Calculated properties

Calculations on Ga2BAsSb2 (space group P3m1) with PBEsol+D3(BJ) (remark: doubtful: it includes the strain energy of another functional's geometry) yield a ΔE_f of 0.11 eV per atom. Calculations on HfTiGe2 (space group Cmmm) (-1.5% uniaxial deformation along [010]) with PBEsol yield a density of states N(E) averaged over approximately E_F ± 0.2 eV of 0.511 states/eV per atom. With rev-vdW-DF2, we obtain for GeBi2Sb2Te7 (space group P-3m1) (-1% biaxial strain in the (0001) plane) a mean atomic volume of 32.1 Å3/atom. With r2SCAN, we obtain for BiAlSe3 (space group R3c) a m_h* (harmonic average over directions) of 0.470 m₀.